DFT results

When intermetallic Fe₃Co₂Al (P4/mmm) is calculated with EAM (force field) (remark: without LO-TO splitting), the highest zone-center phonon frequency is 295 cm⁻¹.

When a neutral F vacancy in rock salt LiF (simulation box of 32 atoms) is calculated with r2SCAN+rVV10, the net spin moment of the cell is 1 μB and the largest spin moment on one atom is 0.017 μB.

We ran r2SCAN on a film, in (10-11) orientation, of nickel sulfide (Ni₃S₂) (about 8 Å thick, with vanadium in place of the outermost nickel) and found that its work function is 3.76 eV.

We ran rigid-ion Morse (force field) on the (10-10) face of magnesium calcium oxide (MgCaO₂) (R-3m) (4.6 Å thick film) and found that its surface energy is 1.53 J/m².

We ran PBEsol on the (010) surface of TaW2Mo (Cmm2) (11.3 Å film) and found that its computed band gap is 0.00 eV.

We ran PET-MAD-S 1.6 (machine-learned potential) on yttrium scandium nitride (YSc₂N₃) (C2/c) and found that its bulk modulus is 170 GPa.

When the (11-20) face of lithium copper sulfide (LiCuS) (P6₃/mmc) (7.8 Å thick film) is calculated with PBE, the electron affinity is 3.17 eV.

We ran PBEsol on ordered Sc₀.₅Al₀.₅N (110) (P4/mmm) (4.3 Å thick film) and found that its computed smallest direct gap is 1.085 eV.